Calculated properties

r2SCAN+U+rVV10 run on copper tantalum oxide CuTaO3 (space group P21/c), (100) slab finished: surface energy γ = 1.26 J m⁻²
r2SCAN meta-GGA run on BaBe3O4 (space group P-62c), (10-12) surface finished: surface energy γ = 1.25 J m⁻²
r2SCAN meta-GGA run on HgCuSiPS2 (space group C2/m), (20-1) slab finished: surface energy γ = 0.11 J m⁻²
r2SCAN meta-GGA run on cadmium niobium oxide Cd4Nb2O9 (space group P-3c1), (0001) slab finished: surface energy γ = 0.74 J m⁻²
r2SCAN meta-GGA run on Ta3Co2OsN (space group Fd-3m), (110) surface finished: surface energy γ = 2.94 J m⁻²
r2SCAN meta-GGA run on Ti13W4N19 (space group P-3m1), (0001) surface finished: surface energy γ = 0.05 J m⁻²
r2SCAN+rVV10 run on thallium lead bismuth oxide Tl7Pb15Bi5O (space group R3m), (20-25) slab finished: surface energy γ = 0.48 J m⁻²
r2SCAN meta-GGA run on intermetallic SrRuIn4 (space group Pmma), (101) slab finished: surface energy γ = 0.88 J m⁻²